Crystal & Symmetry & Case & Method & Calculated band gap [eV] \\
\hline
Ge5C7 & Cm & -1.5% biaxial strain in the (010) plane & DFT-PBEsol & 0.00 \\